Computed values

1. VTi2Si3 (010) surface in No. 38, d_slab = 3.7 Å: HSE electronic density of states near the Fermi level (within about 0.2 eV) 0.492 states/eV per atom
2. AlV2N (11-20) surface in No. 166, d_slab = 7.1 Å: GGA-PBEsol electronic density of states near the Fermi level (within about 0.2 eV) 0.914 states/eV per atom
3. MnMoV2 (110) surface in No. 225, d_slab = 6.2 Å: PBEsol+SOC electronic density of states near the Fermi level (within about 0.2 eV) 1.170 states/eV per atom, largest on-site spin moment 1.633 μ_B, maximum absolute local orbital moment 0.009 μ_B
4. Pt3CuAl6 in P3m1: optB88-vdW electronic density of states near the Fermi level (within about 0.2 eV) 0.192 states/eV per atom
5. Ni3Pt3Mo (0001) surface in No. 176, d_slab = 10.7 Å: vdW-DF2 electronic density of states near the Fermi level (within about 0.2 eV) 0.947 states/eV per atom
6. CoTi2 in No. 139: BEEF-vdW electronic density of states near the Fermi level (within about 0.2 eV) 0.849 states/eV per atom, average v_F 2.918 10⁵ m/s, spin polarization near E_F 6.67 %, largest on-site spin moment 0.456 μ_B
7. alpha-FeSi2 (001) surface, d_slab = 20.4 Å: HSE electronic density of states near the Fermi level (within about 0.2 eV) 0.224 states/eV per atom
8. InPt2Sr2 (010) surface in No. 15, d_slab = 8.9 Å: GGA-PBEsol electronic density of states near the Fermi level (within about 0.2 eV) 0.456 states/eV per atom